Simulation summary

1. BeCdGeTe4 (I-4): WC (remark: doubtful: the gap is so narrow that the bands may be crossed or inverted) computed band gap 0.12 eV
2. VNb2Ta2N5 (#187): WC computed band gap 0.00 eV
3. Cu4AuLi5 (#65): HSE06 computed band gap 0.00 eV
4. Ba3Sn2O7 (Cmmm), +2% biaxial strain in the (001) plane, other dimensions held: HSE06 computed band gap 3.28 eV
5. Cd3Al3Sb3SO2 (Cm): r2SCAN+D3(BJ) computed band gap 0.00 eV
6. CdRh (#198), in the RhSn lattice: HSE03 computed band gap 0.00 eV
7. NbHf2Zr3N6 (#156): r2SCAN computed band gap 0.00 eV
8. cesium tetrabromopalladate(II) (#139): DSH computed band gap 5.05 eV